DFT results

When B₄P₂AsSb (space group #115) is calculated with HSE06, the theoretical band gap is 1.37 eV.
When PtTiSi (space group #216) (+1% biaxial strain in the (001) plane) is calculated with GW (G₀W₀@r²SCAN), the theoretical smallest direct gap is 2.312 eV.
When La2SbSe (space group R-3m) is calculated with GGA-PBEsol, the elastic Debye temperature is 245.7 K.
We ran PET-OMat-S (machine-learned potential) on ZrHfC (space group #31) and found that its lowest optical phonon at the zone centre (negative if imaginary) is 51.44 cm⁻¹.
When PbLiF₃ (space group #160) is calculated with GGA-PBEsol, the hole mass (harmonic mean over directions) is 1.362 m_e, the elastic constant C11 is 94.84 GPa, the elastic constant C12 is 29.67 GPa, the elastic constant C13 is 13.75 GPa and the elastic constant C33 is 69.27 GPa.
When Cu₃Ti₃SiGe₂ (space group #189) (on the lattice of Sc3Cu3SiGe2) is calculated with LDA, the density of states within about 0.2 eV of the Fermi level is 0.876 states/eV per atom.
When CsKZrF6 (space group P312) is calculated with GGA-PBEsol, the static dielectric constant is 6.3.
When AlCl₂I (space group #12) is calculated with CAM-B3LYP, the theoretical band gap is 7.66 eV.
When CoLaAs (space group #109) (on the lattice of LaRhAs) is calculated with HISS, the magnetic moment is 0.33 μB/atom.
When Mo₆GeSi₂ (space group #189) is calculated with HSEsol, the density of states within about 0.2 eV of the Fermi level is 0.378 states/eV per atom.
When CuHf₂ZrN (space group #123) is calculated with r²SCAN, the density is 10.47 g/cm³, the mean distance to the nearest neighbour is 2.360 Å, the lattice constant a is 4.348 Å, the lattice constant c is 4.412 Å and the mean distance from the Hf site to its 2 nearest neighbours is 2.174 Å.
When Pt2Mo-type Ni₂Mo (space group #71) is calculated with GGA-PBEsol (remark: without LO-TO splitting), the highest zone-center phonon is 260 cm-1.
We ran DD-r²SCANH on Zn₃CaMgTe₅ (space group #44) and found that its theoretical band gap is 2.74 eV.
When Al₃Co₂Si (space group #224) is calculated with r²SCAN, the formation energy is -0.28 eV/atom.
We ran GW (G₀W₀@PBEsol) on Ga₂S₂Te (space group #9) (+1.5% uniaxial strain along [100]) and found that its theoretical band gap is 2.78 eV.
When SnSi2Ge4C (space group Pm) is calculated with r²SCAN+SOC, the formation energy is 0.34 eV/atom.
We ran PBEsol+DMFT on SnCoF₆ (space group #148) and found that its largest lasting moment of a d shell in the paramagnet is 2.923 μB and its largest instantaneous moment of a d shell is 2.936 μB.
When ordered Ga₀.₆Al₀.₄As₀.₂Sb₀.₈ (space group #44) is calculated with GW (G₀W₀@HSE06), the theoretical band gap is 1.18 eV.
When ordered Ba₀.₂₅Sr₀.₂₅Ca₀.₅I₂ (space group #71) is calculated with MACE-MPA-0 (machine-learned potential), the highest zone-centre vibration of the computed cell is 178.0 cm⁻¹ and the energy of mixing from SrCaI4 and BaCaI4 in the Cmmm structure is 1.245 meV/atom.
We ran r²SCAN on Ti2TaNbC4 (space group Pmm2) and found that its electron-phonon coupling constant λ is 0.569 and its electrons' mean free path at 300 K is 5.612 nm.
When ZnGaFe₄ (space group #2) is calculated with r²SCAN+rVV10, the volume is 12.1 Å³/atom.
When Zr₅HfN₆ (space group #123) is calculated with PET-OMat-S (machine-learned potential), the bulk modulus is 239 GPa.
We ran PET-OMat-S (machine-learned potential) on Sn₃Fe₆TiHf₂ (space group #71) and found that its formation energy is -0.25 eV/atom.
We ran r²SCAN+SOC on Al₃PtTi₂ (space group #65) and found that its volume is 15.3 Å³/atom.